{"compound": "Tl3Mg2US6", "space_group": "C2/m", "method": "r2SCAN", "largest spin magnetic moment in an atom-centered sphere [μB]": 1.23}
{"compound": "LiNiBr4", "space_group": "P21/c", "method": "r²SCAN+U+rVV10", "largest spin magnetic moment in an atom-centered sphere [μB]": 1.32, "E(best non-AM order) − E(best AM order) [meV per magnetic atom]": -14}
{"compound": "Sr2Cu(PO4)2", "space_group": "C2/m", "method": "r2SCAN", "largest spin magnetic moment in an atom-centered sphere [μB]": 0.68}
{"compound": "Rb2NpI2Cl4", "space_group": "I4/mmm", "method": "r²SCAN+U", "largest spin magnetic moment in an atom-centered sphere [μB]": 2.90}
{"compound": "Ni6InTe2", "space_group": "I4mm", "method": "r2SCAN", "largest spin magnetic moment in an atom-centered sphere [μB]": 0.26}
{"compound": "Rb2WBr4F2", "space_group": "C2/m", "method": "r²SCAN+U+rVV10", "largest spin magnetic moment in an atom-centered sphere [μB]": 0.87}
{"compound": "Mn3Pt7", "space_group": "C2/m", "method": "r2SCAN", "largest spin magnetic moment in an atom-centered sphere [μB]": 4.11}
{"compound": "YSc2Cu", "space_group": "Cmcm", "method": "r2SCAN", "largest spin magnetic moment in an atom-centered sphere [μB]": 0.13}
{"compound": "Co3Se4", "space_group": "C2/m", "method": "r2SCAN", "largest spin magnetic moment in an atom-centered sphere [μB]": 2.09}
{"compound": "MnHf4S8", "space_group": "R-3m", "method": "r2SCAN", "largest spin magnetic moment in an atom-centered sphere [μB]": 4.25}
{"compound": "FeCuSn4", "space_group": "I4/mcm", "method": "r2SCAN", "largest spin magnetic moment in an atom-centered sphere [μB]": 2.37}
{"compound": "PdTiF6", "space_group": "R-3", "method": "r2SCAN", "largest spin magnetic moment in an atom-centered sphere [μB]": 1.45}